* the gas-phase ligand exchange Sc(C2H5)Cl2 + Zn(C2H5)2 → Sc(C2H5)2Cl + Zn(C2H5)Cl: collision-limit rate theory on ωB97M-V//ωB97X-D3(BJ) (remark: not checked against measurements; no saddle was found, and the real rate may be far lower) log10 of an upper limit on the reaction probability per collision at 100 °C in the high-pressure limit -8.8, log10 of an upper limit on the reaction probability per collision at 200 °C in the high-pressure limit -7.0, log10 of an upper limit on the reaction probability per collision at 300 °C in the high-pressure limit -5.8, log10 of an upper limit on the reaction probability per collision at 400 °C in the high-pressure limit -5.0
* the gas-phase ligand exchange TaHCl4 + BH3 → TaH2Cl3 + BH2Cl: collision-limit rate theory on ωB97M-V//ωB97X-D3(BJ) (remark: not checked against measurements; no saddle was found, and the real rate may be far lower; the pair may be trapped as a complex) log10 of an upper limit on the reaction probability per collision at 100 °C in the high-pressure limit -5.3, log10 of an upper limit on the reaction probability per collision at 200 °C in the high-pressure limit -4.1, log10 of an upper limit on the reaction probability per collision at 300 °C in the high-pressure limit -3.3, log10 of an upper limit on the reaction probability per collision at 400 °C in the high-pressure limit -2.7
* gas-phase reaction Ga(CH₃O)F₂ + CH₃OH → Ga(CH₃O)₂F + HF: collision-limit rate theory on ωB97M-V//ωB97X-D3(BJ) (remark: this method missed its lab check on rates; no saddle was found, and the real rate may be far lower) log10 of an upper limit on the reaction probability per collision at 100 °C in the high-pressure limit -4.6, log10 of an upper limit on the reaction probability per collision at 200 °C in the high-pressure limit -3.9, log10 of an upper limit on the reaction probability per collision at 300 °C in the high-pressure limit -3.5, log10 of an upper limit on the reaction probability per collision at 400 °C in the high-pressure limit -3.2